Computed values

delta-TiN by r2SCAN → density 5.42 g/cm³, cohesive energy 6.67 eV/atom, states at Fermi level 0.41 per eV per atom [expt.: density 5.43 g/cm³ (theoretical (fully dense) value), cohesive energy 6.7 eV per atom (rock-salt)]
orthorhombic Sc₂LaN₃ in Imm2 by r2SCAN → energy of formation -1.85 eV per atom